We ran r2SCAN+rVV10 on the Pt(111)/VN(001) (rock salt structure) interface and found that its work of separation (WoS) is 2.41 J m-2, its min(W_sep, 2γ_metal) is 2.41 J m-2, its wetting angle is 81.5 ° and its metal–substrate distance is 2.04 Å.